First-principles data

crystal  symmetry  case  theory  remark  E_vac − E_CBM [eV]
monoclinic Mo5S7SeTe2  Cm  nanosheet, 1 layer  HISS  doubtful  4.13
Pt2SSe3  -  sheet  hybrid DFT (HSE06)  doubtful  4.37
cubic RhKCs2Cl6(110) surface  Fm-3m  7.4 Å film  DFT (PBEsol)  -  3.58
rhombohedral AlCdSbS(11-20) surface  R3m  8.5 Å film  N12  -  3.55
tetragonal AgCaAsO4(100) surface  I-4  13.9 Å film  rMS-RPBEl  -  3.49
monoclinic Tl2Li3Br5(010) surface  C2/m  6.3 Å film  GAM  -  2.83
orthorhombic Cu2SiSeTe2(100) surface  Cmc2_1  12.2 Å film  DFT (r2SCAN)  -  3.96
triclinic BiAu5S4(100) surface  P-1  12.1 Å film  DFT (r2SCAN)  -  4.67